crystal & symmetry & case & theory & remark & result \\
\hline
TaN & P-6m2 & cleavage through a sheet of Mn on Ta sites in the (10-10) plane, WC-type structure, 2.95 Mn per nm² or 1 per 4 primitive cells of the plane, neutral cell, cut between atomic planes 1.70 Å apart, with N outermost on one side and Ta on the other, with Mn on the relaxed surface after cleaving, on the side cut with Ta outermost & DFT (r2SCAN) & r2SCAN probably overstates the clean faces' magnetism & Bader charge of Mn 1.16 e; shortest Mn-N distance 2.079 Å; height of Mn above the outermost host atom -0.32 Å; magnetic moment of Mn 3.23 μB \\
hydroxylated α-cristobalite SiO$_{2}$(101) (single silanols, 4.9 OH/nm²) & - & Mn atom (in C5H5Mn; bonded to 5 C, and to 2 O of the surface) of the adsorbed product of the step O-H* + MnCp2 → O-Mn(C5H5)* + CpH, surface coverage 0.61 nm⁻² & r²SCAN on r²SCAN+rVV10 geometries & the product may have lower forms; less sure, as electrons probably drifted into a level that the hole pulls down & Bader charge of Mn (with the core hole, counting its charge) 1.49 e; local spin moment of Mn (with the core hole) 3.64 μB; adsorbate's gain of Bader electrons with the core hole (which overstates the charge transfer) 0.27 \\
cubic ZrC & Fm-3m, cubic & vacancy-assisted manganese migration, occupying the C lattice site, associated with a missing C atom & DFT (r2SCAN) & - & Bader charge of Mn (at the transition state) -0.26 e; magnetic moment of Mn (at the transition state) 2.78 μB; relaxation volume (at the transition state) 18.2 Å³; shortest Mn-C distance (at the transition state) 1.89 Å; shortest Mn-Zr distance (at the transition state) 2.32 Å \\
Nb & Im-3m & Mn on Nb's site & DFT (r2SCAN) & - & Bader charge of Mn -0.35 e; magnetic moment of Mn 3.40 μB; relaxation volume -3.5 Å³; shortest Mn-Nb distance 2.86 Å \\